First-principles data

compound; symmetry; case; functional; result
ordered Ga0.5Al0.5P; P3m1; in the unit cell of GaAlAs2; DFT (PBE); "single-crystal elastic constant C33 114.6 GPa; single-crystal elastic constant C44 36.80 GPa; νH 0.129; longitudinal sound velocity vl (polycrystalline) 5.990 km s⁻¹; polycrystalline transverse sound velocity 3.909 km s⁻¹; ΘD (elastic) 444.3 K"
ordered In0.5Al0.5P0.5As0.5; P3m1; -; DFT (r2SCAN); "single-crystal elastic constant C33 153.1 GPa; single-crystal elastic constant C44 30.94 GPa; νH 0.276; Vickers hardness predicted by an empirical model 5.709 GPa; longitudinal sound velocity vl (polycrystalline) 5.359 km s⁻¹; polycrystalline transverse sound velocity 2.983 km s⁻¹"
ordered Si0.5Ge0.5; P3m1; -; DFT (PBEsol); "single-crystal elastic constant C33 187.2 GPa; single-crystal elastic constant C44 42.87 GPa"
Ga3PAs2; I-4m2; -; r2SCAN+rVV10; "single-crystal elastic constant C33 124.6 GPa; single-crystal elastic constant C44 62.79 GPa; νH 0.236; Vickers hardness predicted by an empirical model 7.628 GPa; longitudinal sound velocity vl (polycrystalline) 5.423 km s⁻¹; polycrystalline transverse sound velocity 3.186 km s⁻¹"
ordered Sn0.5Ge0.25Si0.25; P-4m2; -; DFT (LDA); "single-crystal elastic constant C33 99.63 GPa; single-crystal elastic constant C44 49.63 GPa; νH 0.228; Vickers hardness predicted by an empirical model 6.071 GPa; longitudinal sound velocity vl (polycrystalline) 4.646 km s⁻¹; polycrystalline transverse sound velocity 2.757 km s⁻¹"
B2SbP; P-4m2; -; DFT (PBEsol); "single-crystal elastic constant C33 258.1 GPa; single-crystal elastic constant C44 127.5 GPa; νH 0.170; Vickers hardness predicted by an empirical model 16.84 GPa; longitudinal sound velocity vl (polycrystalline) 7.494 km s⁻¹; polycrystalline transverse sound velocity 4.725 km s⁻¹"
ordered ScIn0.5Al0.5O3; R3; -; DFT (PBE); "single-crystal elastic constant C33 251.7 GPa; single-crystal elastic constant C44 80.84 GPa; νH 0.291; longitudinal sound velocity vl (polycrystalline) 7.727 km s⁻¹; polycrystalline transverse sound velocity 4.193 km s⁻¹; ΘD (elastic) 619.7 K"
SnSi9; I-4m2; -; DFT (PBE); "single-crystal elastic constant C33 138.2 GPa; single-crystal elastic constant C44 65.19 GPa; directional harmonic mean hole mass ⟨1/mh*⟩⁻¹ 0.207 m_0"